DFT results

Calculations on orthorhombic LaY2In (Pmm2) with MS-PBEl (remark: doubtful: it includes the strain energy of another functional's geometry) yield a formation energy of -0.2 eV/atom.
With AM05, we obtain for orthorhombic Mg2ZnO3 (Cmcm) (remark: doubtful: it includes the strain energy of another functional's geometry) a formation energy of -2.3 eV/atom.
With r2SCAN+D3(BJ), we obtain for monoclinic CsKAs2O4 (C2) (remark: doubtful: it includes the strain energy of another functional's geometry) a formation energy of -1.6 eV/atom.
Calculations on orthorhombic Cs3Br2Cl (Cmcm) with DFT-r2SCAN yield a formation energy of -2.1 eV/atom.
With DFT-PBEsol, we obtain for cubic RbKCl2 (Fm-3m) a formation energy of -2.0 eV/atom.
Calculations on tetragonal WPtCu (P4/nmm) with DFT (LDA) (remark: doubtful: it includes the strain energy of another functional's geometry) yield a formation energy of -0.2 eV/atom.
Calculations on monoclinic InAlCl6 (C2) with r2SCAN+D3(BJ) yield a formation energy of -1.6 eV/atom.
Calculations on rhombohedral Ba3SnS4O (R3m) with DFT-r2SCAN yield a formation energy of -1.9 eV/atom.